Within r2SCAN+rVV10, P42/mnm MnO2(100) on Fd-3m Ge(100) is found to have a d_min (film–substrate) of 1.81 angstrom and a dipole potential step across the interface of 2.43 eV. Within r2SCAN+rVV10, Pt(111)/wurtzite-structured BeO(11−20) (remark: this method failed a lab check: a work of adhesion's change between two substrates) is found to have a separation work of 0.850 J/m², a work of adhesion (capped at twice the metal surface energy) of 0.846 J/m² and a wetting angle θ of 127 degrees. the NiGe/CdZnTe2(001) metal-semiconductor junction was studied in r2SCAN meta-GGA, where its energy per unit interface area equals 1.19 J/m². the AgBr(111) [Fm-3m]/Nd2O2S(0001) [P-3m1] heterointerface was studied in r2SCAN+rVV10 with HSE06 band edges (remark: 4f levels left out), where its barrier height for holes going from AgBr to Nd2O2S equals 0.0872 eV and its barrier height for electrons going from Nd2O2S to AgBr equals -1.86 eV. Co4GeMn3 (space group I4/mmm, tetragonal) was studied in r2SCAN meta-GGA, where its cell volume per atom equals 11.5 A^3/atom. Within r2SCAN meta-GGA, the interface between Ti3Ir and a-ZrO2 (remark: a learned potential made the glass; this method failed a lab check: effective work function on HfO₂) is found to have an effective metal work function of 3.71 eV. Within r2SCAN+rVV10 with HSE06 band edges, RuO2(110)/1L-HfSe2 (remark: this method failed a lab check: a barrier's change between two contacts, against spectra) is found to have a Schottky barrier Φn of 0.743 eV and a Schottky barrier Φp of 0.393 eV. Within r2SCAN+rVV10, the NbTe4I bilayer (remark: this method failed a lab check: work of separation) is found to have a work of adhesion (Wad) of 0.282 J/m². the NiSi2/Ga2AsP(001) metal-semiconductor junction was studied in r2SCAN with HSE06 band edges (remark: this method failed a lab check: a barrier's change between two contacts on one III–V crystal; this method failed a lab check: a barrier's change between two nitrides or other such compounds on Si or Ge), where its Schottky barrier Φn equals 1.36 eV and its Schottky barrier Φp equals 0.450 eV. Within r2SCAN+rVV10, MgI2(0001) [P-3m1]/RbErS2(0001) [R-3m] is found to have an ideal work of separation (W_sep) of 0.160 J/m², a d_min (film–substrate) of 3.87 angstrom and a dipole potential step across the interface of 0.610 eV. Within r2SCAN+rVV10, Fe3C(110) [Pnma]/BaMg2As2(10-11) [P-3m1], lattice match 2 (remark: this method failed a lab check: work of separation) is found to have an ideal work of separation (W_sep) of 1.41 J/m². Within r2SCAN+rVV10 with HSE06 band edges, the GeI2/MoSe2 vdW heterojunction is found to have a barrier height for electrons going from MoSe2 to GeI2 of 0.225 eV. CuI(110) [F-43m]/ZnTe(110) [F-43m] was studied in r2SCAN+rVV10, where its ideal work of separation (W_sep) equals 0.691 J/m², its d_min (film–substrate) equals 2.52 angstrom and its dipole potential step across the interface equals 0.00850 eV. the PtSSe/arsenene vdW heterojunction was studied in r2SCAN+rVV10 with HSE06 band edges, where its barrier height for electrons going from arsenene to PtSSe equals -0.282 eV. Pt(100)/1L-WSe2 was studied in r2SCAN+rVV10, where its ideal work of separation (unrelaxed) equals 1.32 J/m², its height of the monolayer above the substrate surface equals 2.42 angstrom, its WF of the contact equals 5.79 eV and its vacuum level shift on adding the 2D layer equals -1.28 eV. Ba3P4(010) [Fdd2]/ZnO(11-20) [P63mc] was studied in r2SCAN+rVV10, where its ideal work of separation (W_sep) equals 0.938 J/m², its d_min (film–substrate) equals 2.34 angstrom and its dipole potential step across the interface equals -1.52 eV. the CsAgO(110) [I4/m]/V2O5(001) [P21/m] heterointerface was studied in r2SCAN+rVV10 with HSE06 band edges, where its barrier height for holes going from CsAgO to V2O5 equals 1.76 eV and its barrier height for electrons going from V2O5 to CsAgO equals 1.66 eV. Within r2SCAN meta-GGA, O2Sc5 (space group C2/c, monoclinic) is found to have a bulk modulus B0 of 102 GPa. Within r2SCAN+rVV10 with HSE06 band edges, R-3m PdCoO2(0001) on Fm-3m Cs2PtCl6(110), fit 2 (remark: this method failed a lab check: a barrier's change between two metals on one substrate) is found to have a Schottky barrier Φn of 0.408 eV and a Schottky barrier Φp of 2.75 eV. Within r2SCAN+rVV10 with HSE06 band edges, the BaO2(001) [I4/mmm]/Si(100) [Fd-3m] heterointerface is found to have a barrier height for holes going from BaO2 to Si of -3.62 eV and a barrier height for electrons going from Si to BaO2 of -0.882 eV. Within r2SCAN+rVV10, HfB2(0001) [P6/mmm]/InP(111)B [F-43m] is found to have a d_min (film–substrate) of 2.52 angstrom and a dipole potential step across the interface of -0.431 eV. I-42d CuAlTe2(110) on F-43m InP(110) was studied in r2SCAN+rVV10, where its ideal work of separation (W_sep) equals 1.37 J/m², its d_min (film–substrate) equals 2.22 angstrom and its dipole potential step across the interface equals 0.0785 eV. Mo5Si3(110) [I4/mcm]/Cu2CdSiTe4(110) [I-42m] was studied in r2SCAN+rVV10 (remark: this method failed a lab check: work of separation), where its ideal work of separation (W_sep) equals 2.16 J/m². Within r2SCAN+rVV10 with HSE06 band edges, Au(111)/fluorite-structured SrF2(111) is found to have a Schottky barrier Φn of 4.29 eV.